Computed values

Gd2Ni2In in Cmmm | r²SCAN | volume 20.7 Å³ per atom
BaPr$_3$Ni$_2$O$_8$ in No. 38 | r2SCAN+U (remark: without LO-TO splitting) | maximum zone-center phonon frequency (no LO-TO splitting) 667 cm-1